reaction Mo(N(CH3)2)4(g) → Mo(s) + 4 HCN(g) + 4 H2(g) + 4 CH3(g)
functional: ωB97M(2) with measured sublimation enthalpies
remark: the same calculation in ωB97M-V missed its lab check
ΔH_rxn(298 K): 10.69 eV

reaction Ru(cod)(CO)3(g) + 2 CH3CH2OH(g) → Ru(s) + 2 CH3CHO(g) + 4 C2H4(g) + 3 CO(g), cod: 1,5-cyclooctadiene
functional: ωB97M-V with measured sublimation enthalpies
remark: this method missed its lab check
ΔH_rxn(298 K): 3.64 eV